Sc2CrAuC (P4/mmm) (at 4 GPa) was studied in DFT-PBEsol, where its lowest optical phonon at the zone centre (negative if imaginary) equals 98.61 cm⁻¹. C2BrNO (P-1) was studied in HSE06+D3, where its lowest optical phonon at the zone centre (negative if imaginary) equals 32.25 cm⁻¹. AlMg2NaS4 (I-42m) was studied in vdW-DF3-opt2, where its lowest optical phonon at the zone centre (negative if imaginary) equals 107.8 cm⁻¹. GaIn4PSb4 (R3m) was studied in DFT-r2SCAN, where its lowest optical phonon at the zone centre (negative if imaginary) equals 27.99 cm⁻¹.